Calculated properties

Q: What does B2GP-PLYP-D3(BJ)//ωB97X-D3(BJ) give for the gas-phase dissociative ionization e⁻ + GeMe3(O2CH) → GeMe2(O2CH)⁺ + CH3 + 2 e⁻ (remark: not checked against measurements)?
A: The reaction threshold energy from thermochemistry at 0 K is 9.50 eV.

Task: estimate the PBE0-D3(BJ)//ωB97X-D3(BJ) result for the gas-phase dissociative electron attachment e⁻ + ReMe3 → ReMe2 + CH3⁻ (remark: not checked against measurements).
Answer: reaction threshold energy from thermochemistry at 0 K 2.75 eV

Task: estimate the B2GP-PLYP-D3(BJ)//ωB97X-D3(BJ) result for the gas-phase dissociative electron attachment e⁻ + ZnH(tBu) → ZnH⁻ + tBu (remark: not checked against measurements).
Answer: reaction threshold energy from thermochemistry at 0 K 1.81 eV

Q: What does r2SCAN-D4//ωB97X-D3(BJ) give for the gas-phase dissociative electron attachment e⁻ + dmamp → (CH3)2NCH2C(CH3)2 + O⁻ (parent molecule: 1-dimethylamino-2-methyl-2-propoxyl radical) (remark: not checked against measurements)?
A: The reaction threshold energy from thermochemistry at 0 K is 2.59 eV.

Q: What does B2GP-PLYP-D3(BJ)//ωB97X-D3(BJ) give for the gas-phase dissociative electron attachment e⁻ + WMe4 → WMe3 + CH3⁻ (remark: not checked against measurements)?
A: The reaction threshold energy from thermochemistry at 0 K is 3.05 eV.

Q: What does CCSD(T)//ωB97X-D3(BJ) give for the dissociative (e,2e) ionization of gas-phase Ag(CO) to Ag⁺ and neutral CO (remark: not checked against measurements)?
A: The reaction threshold energy from thermochemistry at 0 K is 7.57 eV.

Q: What does PBE0-D3(BJ)//ωB97X-D3(BJ) give for the gas-phase dissociative ionization e⁻ + LaMe → La + CH3⁺ + 2 e⁻ (remark: not checked against measurements; an atom's spin-orbit lowering may be too small)?
A: The reaction threshold energy from thermochemistry at 0 K is 12.61 eV.

Task: estimate the B2GP-PLYP-D3(BJ)//ωB97X-D3(BJ) result for the gas-phase dissociative electron attachment e⁻ + RuFCl2 → RuFCl⁻ + Cl (remark: not checked against measurements; an electronic state is unsure).
Answer: reaction threshold energy from thermochemistry at 0 K -0.01 eV

Task: estimate the r2SCAN-D4//ωB97X-D3(BJ) result for the gas-phase dissociative electron attachment e⁻ + GeEtCl3 → GeEtCl2⁻ + Cl (remark: not checked against measurements).
Answer: reaction threshold energy from thermochemistry at 0 K 1.23 eV

Task: estimate the ωB97M-V//ωB97X-D3(BJ) result for the gas-phase dissociative ionization e⁻ + nBuNH2 → nBu⁺ (rearranged) + NH2 + 2 e⁻ (parent molecule: butylamine).
Answer: reaction threshold energy from thermochemistry at 0 K 10.56 eV

Q: What does PBE0-D3(BJ)//ωB97X-D3(BJ) give for the ZrCl3⁺ + SiCl3⁻ channel in the electron-impact ion-pair dissociation of gas-phase Zr(SiCl3)Cl3 (remark: not checked against measurements)?
A: The reaction threshold energy from thermochemistry at 0 K is 7.44 eV.

Task: estimate the PBE0-D3(BJ)//ωB97X-D3(BJ) result for the gas-phase dissociative ionization e⁻ + MoO2(OEt) → MoO2 + OEt⁺ (rearranged) + 2 e⁻ (remark: not checked against measurements).
Answer: reaction threshold energy from thermochemistry at 0 K 10.71 eV

Q: What does CCSD(T)//ωB97X-D3(BJ) give for the gas-phase dissociative electron attachment e⁻ + BMe2(OH) → BMe2⁻ + OH (remark: not checked against measurements)?
A: The reaction threshold energy from thermochemistry at 0 K is 6.23 eV.

Q: What does PBE0-D3(BJ)//ωB97X-D3(BJ) give for the gas-phase electron-impact dissociative ionization CrOBr2 + e⁻ → O⁺ + CrBr2 + 2e⁻ (remark: not checked against measurements)?
A: The reaction threshold energy from thermochemistry at 0 K is 18.24 eV.

Task: estimate the CCSD(T)//ωB97X-D3(BJ) result for the gas-phase ion-pair formation e⁻ + Fe(CO)2 → Fe(CO)⁻ + CO⁺ + e⁻ (remark: not checked against measurements; some of this molecule's thresholds have a large triples correction; spin-contaminated).
Answer: reaction threshold energy from thermochemistry at 0 K 14.45 eV

Q: What does r2SCAN-D4//ωB97X-D3(BJ) give for the gas-phase dissociative ionization e⁻ + Mo(OAc)2 → Mo(OAc) + OAc⁺ (rearranged) + 2 e⁻ (remark: not checked against measurements)?
A: The reaction threshold energy from thermochemistry at 0 K is 13.11 eV.

Q: What does B2GP-PLYP-D3(BJ)//ωB97X-D3(BJ) give for the gas-phase dissociative electron attachment e⁻ + TeO2Br → TeOBr + O⁻ (remark: not checked against measurements)?
A: The reaction threshold energy from thermochemistry at 0 K is 0.98 eV.

Q: What does ωB97M-V//ωB97X-D3(BJ) give for the gas-phase dissociative electron attachment e⁻ + MoMeF → MoF + CH3⁻ (remark: not checked against measurements)?
A: The reaction threshold energy from thermochemistry at 0 K is 2.39 eV.

Task: estimate the PBE0-D3(BJ)//ωB97X-D3(BJ) result for the gas-phase dissociative electron attachment e⁻ + FeF2(CO)4 → FeF2(CO)3⁻ + CO (remark: not checked against measurements; a ground state's spin is unsure).
Answer: reaction threshold energy from thermochemistry at 0 K -1.97 eV

Q: What does B2GP-PLYP-D3(BJ)//ωB97X-D3(BJ) give for the dissociation of an isolated AlH(NH2)2 molecule into Al(NH2)2 and H⁻ upon capture of a free electron (remark: not checked against measurements)?
A: The reaction threshold energy from thermochemistry at 0 K is 3.13 eV.

Q: What does r2SCAN-D4//ωB97X-D3(BJ) give for the gas-phase dissociative electron attachment e⁻ + MoMe2 → MoMe + CH3⁻ (remark: not checked against measurements)?
A: The reaction threshold energy from thermochemistry at 0 K is 2.33 eV.

Q: What does PBE0-D3(BJ)//ωB97X-D3(BJ) give for the gas-phase DEA channel TaF5(C2H4) + e⁻ → TaF5⁻ + C2H4 (remark: not checked against measurements)?
A: The reaction threshold energy from thermochemistry at 0 K is -0.70 eV.

Q: What does ωB97M-V//ωB97X-D3(BJ) give for the gas-phase dissociative electron attachment e⁻ + InMe(NEt2) → InMe + NEt2⁻ (remark: not checked against measurements)?
A: The reaction threshold energy from thermochemistry at 0 K is 0.36 eV.

Q: What does r2SCAN-D4//ωB97X-D3(BJ) give for the Rh(OH)⁻ + F dissociation channel of electron attachment to an isolated RhF(OH) molecule (remark: not checked against measurements; a ground state's spin is unsure)?
A: The reaction threshold energy from thermochemistry at 0 K is 3.42 eV.